Computed values

When a nearest-neighbor H<sub>i</sub>–Se<sub>P</sub> pair in zincblende indium(III) phosphide (charge 0, atom: P with 4 In at 2.53 to 2.57 Å, 3.1 Å from the defect) is calculated with PBEsol ΔSCF on r2SCAN geometries (remark: such values missed their lab check, which had only other elements; one k-point can split like atoms by about 0.3 eV), the P 2p core-level binding energy shift from the defect-free crystal is -0.14 eV.